First-principles data

* Co2FeMn2Ni2Pt in Amm2, 1 + 1 superlattice: GGA-PBEsol average distance d_avg from Co to the 12 nearest atoms 2.525 angstrom
* CoFe3NiPd in Pm: GGA-PBEsol average distance d_avg from Co to the 12 nearest atoms 2.525 angstrom